First-principles data

pristine W(110), reaction Hf(MeCp)2Me(OMe) → Hf(MeCp)2(OMe)* + Me* (Hf(MeCp)2Me(OMe) = methoxo(methyl)bis(methylcyclopentadienyl)hafnium) at a full inhibitor layer of (dimethylamino)trimethylsilane (bound by SiMe3(NMe2) → SiC5H14N* + ½ H2; 2.0 per nm²), less one molecule per cell,, 1.48 nm² supercell, gas pressure 10 Pa by transition-state theory on r2SCAN+rVV10 (remark: not checked against measurements; from a constrained structure, not a true saddle; the product can fall back, so it assumes a further step that takes 1 s; with estimated vibrations) -> log10 of the net rate per site in s⁻¹ at 150 °C, ignoring competing reactions 3.8, log10 of the net rate per site in s⁻¹ at 250 °C, ignoring competing reactions 3.4, log10 of the net rate per site in s⁻¹ at 350 °C, ignoring competing reactions 2.2
amorphous SiO2 with 4.1 OH/nm², reaction O-[C3H9Si]* + ZrCl4 → O-ZrCl3* + [C3H9Si]Cl at a full inhibitor layer of (dimethylamino)trimethylsilane (bound by SiMe3(NMe2) + H* → SiC3H9* + C2H7N; 2.8 per nm²), 1.45 nm² supercell, gas pressure 10 Pa by transition-state theory on rev-vdW-DF2//r2SCAN+rVV10 (remark: not checked against measurements; one patch of a glass that a learned potential made; the slab has a lower form; with estimated vibrations) -> log10 of the net rate per site in s⁻¹ at 150 °C, ignoring competing reactions -16.5, log10 of the net rate per site in s⁻¹ at 250 °C, ignoring competing reactions -13.6, log10 of the net rate per site in s⁻¹ at 350 °C, ignoring competing reactions -11.6
pristine Ru(0001), reaction Ru(acac)2(CO)2 → Ru(acac)(CO)2* + acac* (Ru(acac)2(CO)2 = bis(acetylacetonato)dicarbonylruthenium), 1.57 nm² supercell, gas pressure 10 Pa by transition-state theory on rev-vdW-DF2//r2SCAN+rVV10 (remark: this method missed its lab check on sticking probabilities; a higher saddle may lie on the way; crowded by its periodic images; the adsorbed molecule has a nearly broken bond; the product can fall back, so it assumes a further step that takes 1 s; with estimated vibrations) -> log10 of the net rate per site in s⁻¹ at 150 °C, ignoring competing reactions 2.1, log10 of the net rate per site in s⁻¹ at 250 °C, ignoring competing reactions 2.0, log10 of the net rate per site in s⁻¹ at 350 °C, ignoring competing reactions 1.9, log10 of the net rate per site in s⁻¹ at 450 °C, ignoring competing reactions 1.8
clean TiN (100) facet, reaction MoCl5 → MoCl4* + Cl* at a full inhibitor layer of benzenethiol (bound by PhSH → C6H5S* + ½ H2; 2.8 per nm²), less one molecule per cell,, 1.78 nm² supercell, gas pressure 10 Pa by transition-state theory on optB88-vdW//r2SCAN+rVV10 (remark: not checked against measurements; an unconfirmed saddle; the inhibitors move aside, over an unknown barrier; the product can fall back, so it assumes a further step that takes 1 s; with estimated vibrations) -> log10 of the net rate per site in s⁻¹ at 250 °C, ignoring competing reactions -6.4, log10 of the net rate per site in s⁻¹ at 400 °C, ignoring competing reactions -4.9, log10 of the net rate per site in s⁻¹ at 550 °C, ignoring competing reactions -3.9
amorphous Al2O3 with 7.2 OH/nm², reaction SiH3(nBu) → SiH2(nBu)* + H* (SiH3(nBu) = butylsilane), 1.11 nm² supercell, gas pressure 10 Pa by transition-state theory on optB88-vdW//r2SCAN+rVV10 (remark: r2SCAN+rVV10 missed its lab check on sticking probabilities; includes a surface proton's move; one patch of a glass that a learned potential made; the product can fall back, so it assumes a further step that takes 1 s; the product is barely a minimum; the slab has a lower form; with estimated vibrations) -> log10 of the net rate per site in s⁻¹ at 150 °C, ignoring competing reactions -16.2, log10 of the net rate per site in s⁻¹ at 250 °C, ignoring competing reactions -16.1, log10 of the net rate per site in s⁻¹ at 350 °C, ignoring competing reactions -16.0, log10 of the net rate per site in s⁻¹ at 450 °C, ignoring competing reactions -15.9
a-Si3N4 surface bearing 4.3 NH2 groups and 4.3 NH groups per nm², reaction N-H* + HBpin → N-B(pin)* + H2 (HBpin = pinacolborane), 1.16 nm² supercell, gas pressure 10 Pa by transition-state theory on ωB97M-V//r2SCAN+rVV10 (remark: r2SCAN+rVV10 missed its lab check on sticking probabilities; its edge-sharing tetrahedra may be unusually reactive; one patch of a glass that a learned potential made; the slab has a lower form) -> log10 of the net rate per site in s⁻¹ at 150 °C, ignoring competing reactions -4.3, log10 of the net rate per site in s⁻¹ at 250 °C, ignoring competing reactions -3.8, log10 of the net rate per site in s⁻¹ at 350 °C, ignoring competing reactions -3.5, log10 of the net rate per site in s⁻¹ at 450 °C, ignoring competing reactions -3.2
pristine Mo(110), reaction benzaldehyde → C7H5O* + H* (by C-H scission), 1.12 nm² supercell, gas pressure 10 Pa by transition-state theory on optB88-vdW//r2SCAN+rVV10 (remark: r2SCAN+rVV10 missed its lab check on sticking probabilities; assumes that the H is carried off) -> log10 of the net rate per site in s⁻¹ at 150 °C, ignoring competing reactions 4.4, log10 of the net rate per site in s⁻¹ at 250 °C, ignoring competing reactions 4.3, log10 of the net rate per site in s⁻¹ at 350 °C, ignoring competing reactions 4.3, log10 of the net rate per site in s⁻¹ at 450 °C, ignoring competing reactions 4.3
amorphous Ta2O5 with 4.7 OH/nm², reaction O-H* + HfCl4 → O-HfCl3* + HCl at a full inhibitor layer of butanethiol (bound by BuSH + OH* → C4H9S* + H2O; 3.1 per nm²), less one molecule per cell,, 1.27 nm² supercell, gas pressure 10 Pa by transition-state theory on r2SCAN+rVV10 (remark: not checked against measurements; an unconfirmed saddle; one patch of a glass that a learned potential made; the separated products may be too high; the slab has a lower form; with estimated vibrations) -> log10 of the net rate per site in s⁻¹ at 150 °C, ignoring competing reactions 2.9, log10 of the net rate per site in s⁻¹ at 250 °C, ignoring competing reactions 4.1, log10 of the net rate per site in s⁻¹ at 350 °C, ignoring competing reactions 4.1
amorphous HfO2 with 6.7 OH per nm², reaction O-H* + SiH3Me → O-SiH2Me* + H2 (SiH3Me = methylsilane), 1.19 nm² cell, gas at 10 Pa by transition-state theory on rev-vdW-DF2//r2SCAN+rVV10 (remark: this method missed its lab check on sticking probabilities; one patch of a glass that a learned potential made; other bonds change too) -> log10 of the net rate per site in s⁻¹ at 150 °C, ignoring competing reactions -1.7, log10 of the net rate per site in s⁻¹ at 250 °C, ignoring competing reactions -1.5, log10 of the net rate per site in s⁻¹ at 350 °C, ignoring competing reactions -1.3, log10 of the net rate per site in s⁻¹ at 450 °C, ignoring competing reactions -1.1
silicon (100) surface, 2×1 dimer reconstruction, with one hydrogen atom on each dimer atom, reaction H2 → H* + H* (opening one of the surface's Si-Si bonds), 1.18 nm² supercell, gas pressure 10 Pa by transition-state theory on rev-vdW-DF2//r2SCAN+rVV10 (remark: r2SCAN+rVV10 missed its lab check on barriers) -> log10 of the net rate per site in s⁻¹ at 150 °C, ignoring competing reactions -25.8, log10 of the net rate per site in s⁻¹ at 250 °C, ignoring competing reactions -20.3, log10 of the net rate per site in s⁻¹ at 350 °C, ignoring competing reactions -16.5, log10 of the net rate per site in s⁻¹ at 450 °C, ignoring competing reactions -13.8